Computed values

* Al5PAs4 (I-4m2): PET-OMAD-S+D3(BJ) (machine-learned potential) polycrystalline shear modulus in the Voigt-Reuss-Hill approximation 37.06 GPa, isotropic Young's modulus in the Voigt–Reuss–Hill (VRH) scheme 95.55 GPa, stiffness matrix element C11 133.9 GPa, stiffness matrix element C12 34.12 GPa, stiffness matrix element C13 59.34 GPa, stiffness matrix element C33 106.5 GPa